Relaxed structures from a DFT study of the Ga vacancy at the Ga core of the 30° Shockley partial in GaP (F-43m)

They can include metastable forms and reference structures, such as a clean host or a free molecule. Learned potentials proposed many of the starting structures, and made any amorphous part.

The defect in the dipole's cell (Ga287P288, charge -3), relaxed in r2SCAN:
575
Lattice="20.6184 -18.908 0.9328 19.5518 18.908 -0.8187 0 0 15.4207" pbc="T T T"
P 12.011 9.038 -0.344
Ga 27.631 9.829 -0.273
P 16.535 5.891 -0.175
Ga 25.451 6.674 -0.182
P 18.74 9.033 -0.157
P 25.417 9.031 -0.193
Ga 14.251 9.831 -0.232
P 14.269 12.201 -0.221
P 21.081 2.742 -0.054
Ga 16.598 3.53 -0.11
Ga 23.298 3.526 -0.072
P 23.232 5.887 -0.133
Ga 18.766 6.672 -0.139
Ga 20.969 9.817 -0.147
P 20.969 12.176 -0.12
Ga 16.511 12.98 -0.142
Ga 23.195 12.964 -0.142
P 16.562 15.341 -0.075
P 23.214 15.322 -0.073
Ga 14.619 0.379 0.038
Ga 18.801 16.136 -0.035
P 12.46 -0.449 0.078
Ga 21.216 0.383 0.058
Ga 25.819 -2.753 0.243
Ga 12.495 -2.81 0.261
P 28.163 -6.676 0.397
Ga 10.327 -6.062 0.447
P 30.407 -3.451 0.396
Ga 30.4 -5.827 0.487
P 10.349 -3.753 0.452
P 8.075 -6.738 0.575
Ga 5.877 -2.783 0.697
Ga 32.667 -2.686 0.795
P 5.913 -0.414 0.874
Ga 3.759 0.41 0.935
P 39.543 -0.401 1.028
Ga 37.333 0.398 1.044
P 32.825 -0.335 1.145
P 4.055 2.765 1.157
Ga 6.34 3.51 1.242
P 6.386 5.884 1.328
Ga 33.144 3.588 1.414
P 33.193 5.944 1.475
Ga 8.641 6.648 1.498
P 9.214 -0.62 1.623
P 10.988 2.68 1.616
P 30.928 2.892 1.597
Ga 28.762 6.728 1.613
P 28.747 9.073 1.638
Ga 10.891 9.856 1.559
Ga 13.214 3.515 1.728
P 13.162 5.883 1.656
P 26.562 5.898 1.741
Ga 15.398 6.675 1.736
P 15.382 9.04 1.708
Ga 24.309 9.818 1.743
P 17.737 2.747 1.843
Ga 26.63 3.532 1.785
P 19.892 5.889 1.799
Ga 22.118 6.671 1.794
P 22.085 9.031 1.778
Ga 17.618 9.823 1.765
P 17.628 12.186 1.787
P 24.302 12.173 1.769
Ga 19.861 12.971 1.813
P 28.852 -0.398 1.934
P 24.413 2.746 1.866
Ga 19.958 3.529 1.861
P 19.901 15.332 1.882
Ga 22.128 16.132 1.874
P 15.7 -0.405 2
P 22.32 -0.405 2.01
Ga 11.32 0.344 1.956
Ga 17.895 0.39 1.983
Ga 24.527 0.386 1.984
P 17.979 -16.144 2.094
Ga 20.206 -15.348 2.076
P 20.235 -3.546 2.119
Ga 15.792 -2.763 2.121
Ga 22.457 -2.763 2.125
P 20.284 -12.985 2.158
Ga 15.852 -12.187 2.212
Ga 22.518 -12.2 2.176
P 15.865 -9.829 2.245
P 22.544 -9.836 2.204
Ga 18.084 -9.047 2.203
P 18.067 -6.688 2.192
P 24.774 -6.695 2.228
Ga 13.625 -5.927 2.248
Ga 20.288 -5.905 2.178
P 13.596 -3.573 2.196
P 26.97 -3.541 2.214
Ga 30.913 0.626 2.21
Ga 24.783 -9.058 2.254
Ga 27.011 -5.9 2.297
Ga 9.214 -2.9 2.32
Ga 29.204 -2.707 2.255
P 29.277 -9.874 2.393
Ga 11.431 -9.098 2.358
P 11.43 -6.765 2.373
P 31.527 -6.671 2.446
Ga 6.97 -5.946 2.521
Ga 33.777 -5.905 2.636
P 6.98 -3.599 2.579
P 33.825 -3.543 2.703
Ga 7.231 0.33 2.742
Ga 36.089 -2.775 2.802
P 2.659 -0.406 2.833
Ga 0.475 0.403 2.872
P 36.31 -0.416 2.994
Ga 34.118 0.367 3.042
P 7.512 2.68 3.157
P 34.237 2.753 3.303
Ga 32.096 6.731 3.423
Ga 9.793 3.428 3.483
Ga 29.892 3.696 3.548
P 9.776 5.827 3.453
P 29.859 6.022 3.549
P 12.015 9.04 3.512
Ga 12.012 6.658 3.559
Ga 14.257 9.826 3.626
Ga 27.637 9.841 3.583
P 14.277 12.193 3.642
P 14.369 2.741 3.697
P 27.732 2.758 3.724
Ga 16.594 3.532 3.748
P 16.535 5.894 3.681
P 23.235 5.89 3.725
Ga 18.766 6.675 3.717
Ga 25.455 6.682 3.671
P 18.742 9.037 3.696
P 25.421 9.039 3.663
Ga 20.972 9.822 3.707
P 20.976 12.183 3.731
Ga 16.52 12.972 3.722
Ga 23.203 12.975 3.709
P 21.082 2.745 3.806
Ga 23.3 3.529 3.785
P 16.574 15.333 3.797
P 23.239 15.333 3.77
Ga 18.815 16.131 3.83
P 12.355 -0.419 3.945
P 18.998 -0.398 3.936
P 25.617 -0.405 3.948
Ga 14.544 0.383 3.892
Ga 21.21 0.386 3.927
Ga 27.814 0.375 3.885
P 21.316 -16.139 3.993
Ga 16.89 -15.351 4.044
Ga 23.564 -15.347 4.019
Ga 19.111 -2.756 4.037
P 16.957 -12.985 4.124
P 23.636 -12.983 4.103
Ga 19.179 -12.198 4.096
P 19.198 -9.834 4.127
Ga 21.426 -9.051 4.129
P 21.413 -6.69 4.113
Ga 16.948 -5.9 4.119
Ga 23.644 -5.909 4.141
P 16.898 -3.542 4.064
P 23.592 -3.55 4.075
Ga 12.457 -2.778 4.103
Ga 25.823 -2.758 4.109
Ga 25.887 -12.217 4.177
P 25.915 -9.844 4.192
Ga 14.754 -9.043 4.183
P 14.733 -6.689 4.179
P 28.17 -6.674 4.249
P 12.54 -9.83 4.281
Ga 28.16 -9.054 4.295
Ga 10.302 -5.952 4.284
Ga 30.412 -5.837 4.34
P 10.28 -3.615 4.273
P 30.436 -3.449 4.254
P 8.077 -6.721 4.429
Ga 5.91 -2.761 4.543
Ga 32.729 -2.738 4.642
P 6.02 -0.398 4.665
Ga 3.834 0.393 4.738
Ga 31.008 0.627 4.705
P 39.582 -0.408 4.92
P 33.065 -0.413 5.008
Ga 37.387 0.398 4.958
P 4.071 2.756 4.998
Ga 6.357 3.491 5.078
P 6.394 5.874 5.17
Ga 33.189 3.612 5.256
P 33.211 5.959 5.326
Ga 8.645 6.648 5.346
P 30.996 2.87 5.433
Ga 10.893 9.853 5.415
P 9.08 -0.548 5.54
P 10.979 2.688 5.482
P 13.161 5.886 5.514
Ga 28.764 6.743 5.502
P 28.745 9.089 5.507
Ga 13.199 3.517 5.588
Ga 26.626 3.544 5.642
P 26.565 5.908 5.6
Ga 15.397 6.674 5.592
Ga 22.115 6.674 5.65
P 15.386 9.039 5.566
P 22.084 9.033 5.633
Ga 17.623 9.821 5.621
Ga 24.307 9.822 5.599
P 17.64 12.183 5.647
P 24.3 12.177 5.623
P 17.729 2.749 5.701
P 24.416 2.748 5.726
Ga 19.953 3.529 5.719
P 19.89 5.89 5.655
Ga 19.873 12.973 5.67
P 19.926 15.334 5.74
Ga 22.161 16.136 5.726
P 29.091 -0.335 5.796
Ga 11.165 0.335 5.848
Ga 17.855 0.39 5.842
Ga 20.222 -15.347 5.936
P 15.642 -0.395 5.86
P 22.331 -0.402 5.876
Ga 24.542 0.389 5.868
P 17.996 -16.141 5.956
P 20.292 -12.983 6.015
Ga 22.525 -12.196 6.032
P 18.069 -6.682 6.047
Ga 20.292 -5.9 6.034
P 20.239 -3.542 5.976
Ga 15.761 -2.753 5.979
Ga 22.463 -2.76 5.985
Ga 15.871 -12.176 6.067
P 15.871 -9.821 6.1
P 22.552 -9.832 6.059
Ga 18.09 -9.04 6.059
Ga 24.791 -9.05 6.107
P 24.789 -6.683 6.082
Ga 13.604 -5.899 6.105
P 13.555 -3.544 6.051
P 27.002 -3.521 6.067
Ga 29.241 -2.679 6.109
P 29.279 -9.874 6.246
Ga 11.415 -9.041 6.216
P 11.391 -6.688 6.228
Ga 27.029 -5.888 6.151
Ga 9.165 -2.754 6.204
P 31.53 -6.673 6.304
Ga 6.965 -5.936 6.374
P 6.976 -3.598 6.434
Ga 33.784 -5.922 6.501
P 33.835 -3.56 6.576
Ga 7.258 0.36 6.629
Ga 36.094 -2.774 6.671
P 2.755 -0.403 6.68
Ga 0.558 0.399 6.735
P 36.301 -0.41 6.884
Ga 34.117 0.429 6.939
P 7.488 2.715 7.028
P 34.251 2.786 7.164
Ga 9.77 3.448 7.332
P 9.772 5.841 7.311
Ga 32.101 6.731 7.275
Ga 29.911 3.6 7.395
P 29.885 5.955 7.402
Ga 12.01 6.661 7.416
P 12.015 9.043 7.37
Ga 27.633 9.858 7.446
P 16.53 5.893 7.539
Ga 25.452 6.684 7.533
P 25.42 9.044 7.519
Ga 14.259 9.823 7.484
P 14.282 12.188 7.506
P 14.356 2.742 7.555
P 27.732 2.776 7.586
Ga 16.583 3.53 7.607
Ga 23.301 3.531 7.646
P 23.233 5.892 7.581
Ga 18.762 6.675 7.574
P 18.742 9.037 7.555
Ga 20.972 9.823 7.564
P 20.98 12.185 7.591
Ga 16.524 12.971 7.577
Ga 23.208 12.978 7.568
P 23.248 15.337 7.637
Ga 27.939 0.426 7.719
P 21.082 2.745 7.66
P 16.586 15.331 7.655
Ga 18.829 16.131 7.684
P 21.336 -16.139 7.849
P 12.281 -0.408 7.828
P 18.991 -0.397 7.781
P 25.72 -0.392 7.794
Ga 14.486 0.385 7.771
Ga 21.208 0.386 7.784
Ga 23.582 -15.352 7.866
Ga 16.916 -15.343 7.909
P 16.887 -3.54 7.911
P 23.613 -3.539 7.928
Ga 19.103 -2.755 7.888
P 16.966 -12.978 7.981
P 23.645 -12.986 7.955
Ga 19.188 -12.193 7.952
Ga 25.894 -12.216 8.02
P 19.206 -9.83 7.98
P 25.918 -9.843 8.043
Ga 14.751 -9.039 8.035
Ga 21.434 -9.045 7.984
P 14.725 -6.683 8.025
P 21.423 -6.683 7.966
Ga 16.942 -5.898 7.97
Ga 23.656 -5.9 7.995
Ga 12.422 -2.758 7.977
Ga 25.852 -2.751 7.968
P 12.533 -9.823 8.121
Ga 28.161 -9.055 8.15
P 28.17 -6.674 8.106
P 30.424 -3.458 8.116
Ga 10.269 -5.878 8.166
Ga 30.411 -5.846 8.201
P 10.22 -3.523 8.171
P 8.067 -6.705 8.289
Ga 5.926 -2.773 8.403
Ga 32.703 -2.761 8.5
P 6.093 -0.41 8.543
Ga 3.894 0.396 8.618
P 32.994 -0.41 8.833
P 39.621 -0.408 8.763
Ga 37.427 0.401 8.814
P 4.076 2.763 8.859
Ga 6.343 3.534 8.934
P 6.388 5.903 9.029
Ga 33.22 3.605 9.146
P 33.21 5.956 9.181
Ga 8.643 6.656 9.206
P 10.951 2.686 9.333
Ga 28.774 6.722 9.349
P 28.748 9.074 9.348
Ga 10.891 9.86 9.273
Ga 31.038 0.623 9.422
P 30.994 2.916 9.362
Ga 13.184 3.505 9.447
P 13.154 5.879 9.373
P 15.382 9.038 9.427
Ga 26.635 3.54 9.533
P 19.888 5.89 9.509
P 26.568 5.903 9.453
Ga 15.391 6.671 9.451
Ga 22.113 6.674 9.506
P 22.083 9.033 9.489
Ga 17.619 9.822 9.479
Ga 24.306 9.823 9.456
P 17.635 12.185 9.508
P 24.302 12.178 9.485
Ga 19.87 12.974 9.527
P 17.726 2.747 9.554
P 24.424 2.745 9.576
Ga 19.949 3.529 9.572
P 19.922 15.336 9.603
Ga 22.158 16.138 9.587
P 15.643 -0.399 9.706
P 22.367 -0.398 9.712
Ga 11.111 0.338 9.75
Ga 17.852 0.388 9.686
Ga 24.596 0.387 9.72
P 18.007 -16.138 9.82
Ga 20.232 -15.347 9.791
P 20.244 -3.539 9.821
Ga 15.756 -2.756 9.829
Ga 22.47 -2.757 9.835
P 29.003 -0.375 9.753
P 20.298 -12.983 9.871
Ga 15.871 -12.178 9.925
Ga 22.531 -12.198 9.885
P 15.872 -9.822 9.948
P 22.554 -9.833 9.914
Ga 18.091 -9.04 9.91
P 18.072 -6.682 9.893
P 24.788 -6.685 9.937
Ga 20.295 -5.898 9.884
P 13.55 -3.549 9.902
P 27.002 -3.523 9.934
Ga 24.792 -9.051 9.961
Ga 13.603 -5.902 9.957
Ga 27.027 -5.89 10.012
Ga 29.258 -2.733 10.016
P 29.279 -9.868 10.105
Ga 11.412 -9.041 10.059
P 11.388 -6.688 10.07
P 31.525 -6.668 10.168
Ga 6.967 -5.934 10.242
Ga 9.172 -2.753 10.186
P 6.979 -3.593 10.311
Ga 33.777 -5.907 10.355
P 33.82 -3.551 10.437
Ga 36.082 -2.774 10.516
P 2.758 -0.399 10.54
Ga 7.196 0.379 10.514
Ga 0.548 0.396 10.599
P 36.3 -0.413 10.7
P 9.259 -0.531 10.814
Ga 34.104 0.378 10.875
P 7.454 2.733 10.876
P 34.247 2.77 11.052
Ga 32.094 6.729 11.131
Ga 9.745 3.433 11.184
P 9.765 5.832 11.17
P 12.011 9.04 11.226
P 29.877 5.968 11.257
Ga 12.003 6.656 11.272
Ga 14.251 9.831 11.342
Ga 27.637 9.835 11.296
P 14.358 2.726 11.41
Ga 29.924 3.621 11.408
P 16.529 5.889 11.394
P 23.234 5.889 11.431
Ga 18.761 6.672 11.429
Ga 25.453 6.681 11.386
P 18.74 9.033 11.41
P 25.419 9.038 11.372
Ga 20.97 9.82 11.419
P 14.27 12.2 11.363
P 20.976 12.181 11.447
Ga 16.512 12.98 11.434
Ga 23.202 12.973 11.426
P 21.082 2.743 11.507
P 27.737 2.761 11.454
Ga 16.582 3.526 11.461
Ga 23.299 3.528 11.495
P 16.561 15.34 11.515
P 23.24 15.333 11.499
Ga 18.805 16.133 11.539
P 19.007 -0.4 11.614
Ga 14.538 0.366 11.644
Ga 21.217 0.384 11.612
P 21.332 -16.142 11.711
Ga 23.576 -15.353 11.726
Ga 19.112 -2.758 11.734
P 12.347 -0.42 11.705
P 25.728 -0.386 11.666
Ga 16.895 -15.345 11.769
P 16.965 -12.979 11.837
P 23.642 -12.987 11.813
Ga 19.185 -12.194 11.806
P 19.204 -9.831 11.834
Ga 21.431 -9.047 11.837
P 21.419 -6.685 11.819
Ga 16.949 -5.902 11.818
P 16.899 -3.546 11.753
P 23.608 -3.541 11.78
Ga 12.447 -2.773 11.847
Ga 25.843 -2.743 11.835
Ga 27.976 0.406 11.779
Ga 25.887 -12.209 11.882
P 25.914 -9.839 11.903
Ga 14.754 -9.046 11.885
P 14.735 -6.693 11.868
Ga 23.652 -5.902 11.851
P 12.539 -9.833 11.955
Ga 28.158 -9.051 12.007
P 28.166 -6.675 11.965
Ga 10.3 -5.955 12.048
P 30.43 -3.45 12.003
P 8.075 -6.728 12.145
Ga 30.4 -5.822 12.061
P 10.269 -3.622 12.075
Ga 5.913 -2.77 12.266
Ga 32.71 -2.603 12.333
P 6.035 -0.402 12.428
P 32.657 -0.267 12.544
Ga 3.849 0.398 12.505
P 39.564 -0.404 12.616
Ga 37.348 0.389 12.678
P 4.063 2.764 12.724
Ga 6.33 3.535 12.794
P 6.383 5.903 12.89
Ga 33.062 3.608 12.985
P 33.201 5.959 13.03
Ga 8.64 6.655 13.061
Ga 10.89 9.862 13.127
P 30.985 2.629 13.171
P 10.933 2.65 13.19
P 13.146 5.861 13.226
Ga 28.772 6.72 13.206
P 28.749 9.066 13.206
Ga 13.18 3.481 13.298
P 26.562 5.903 13.305
Ga 15.385 6.662 13.304
P 15.378 9.03 13.278
P 22.082 9.028 13.343
Ga 17.615 9.816 13.332
Ga 24.305 9.812 13.31
P 24.294 12.165 13.339
P 17.738 2.745 13.405
P 24.407 2.742 13.427
Ga 19.958 3.529 13.424
Ga 26.618 3.54 13.371
P 19.891 5.888 13.363
Ga 22.116 6.669 13.358
P 17.63 12.179 13.357
Ga 19.862 12.969 13.38
Ga 22.135 16.133 13.44
Ga 17.907 0.388 13.536
Ga 24.537 0.378 13.546
P 19.906 15.329 13.45
Ga 20.215 -15.35 13.649
P 15.719 -0.411 13.551
P 22.325 -0.406 13.558
P 29.258 -0.261 13.634
Ga 11.15 0.308 13.636
P 17.99 -16.147 13.677
P 20.288 -12.986 13.726
Ga 22.521 -12.2 13.741
P 18.069 -6.685 13.749
Ga 20.291 -5.902 13.739
P 13.594 -3.578 13.748
P 20.237 -3.544 13.675
Ga 15.791 -2.768 13.683
Ga 22.461 -2.763 13.685
Ga 15.856 -12.18 13.777
P 15.87 -9.823 13.803
P 22.546 -9.836 13.769
Ga 24.784 -9.055 13.82
Ga 18.087 -9.042 13.764
P 24.78 -6.691 13.795
Ga 13.627 -5.93 13.81
P 26.994 -3.53 13.785
Ga 29.203 -2.584 13.829
Ga 11.432 -9.106 13.912
P 11.433 -6.774 13.919
Ga 27.016 -5.886 13.865
P 29.277 -9.869 13.96
P 31.521 -6.667 14.017
Ga 6.961 -5.962 14.091
Ga 9.18 -2.903 14.063
Ga 33.76 -5.872 14.204
P 6.955 -3.62 14.168
P 33.791 -3.505 14.275
Ga 36.047 -2.741 14.371
P 2.697 -0.404 14.394
Ga 0.509 0.4 14.438
Ga 7.065 0.378 14.419
Ga 33.836 0.427 14.52
P 36.124 -0.373 14.552
P 9.156 -0.615 14.749
P 7.455 2.718 14.733
P 34.194 2.781 14.862
Ga 9.759 3.433 15.046
Ga 29.922 3.569 15.013
P 9.764 5.829 15.023
Ga 32.084 6.706 14.98
P 29.869 5.938 15.109
Ga 12.005 6.655 15.124
Ga 27.847 0.365 15.338
P 14.375 2.731 15.259
P 27.72 2.75 15.283
P 19.01 -0.401 15.487
P 25.629 -0.402 15.495
P 21.323 -16.141 15.564
Ga 16.859 -15.355 15.611
Ga 23.566 -15.346 15.585
P 16.907 -3.551 15.619
P 23.588 -3.552 15.637
Ga 19.117 -2.76 15.595
P 16.948 -12.987 15.689
P 23.636 -12.983 15.669
Ga 19.17 -12.2 15.66
Ga 25.885 -12.215 15.744
P 19.195 -9.836 15.69
Ga 14.752 -9.057 15.744
Ga 21.422 -9.053 15.693
P 14.74 -6.702 15.735
P 21.409 -6.692 15.676
Ga 16.953 -5.908 15.68
Ga 23.641 -5.91 15.704
P 12.541 -9.855 15.832
P 25.912 -9.844 15.761
Ga 28.156 -9.052 15.862
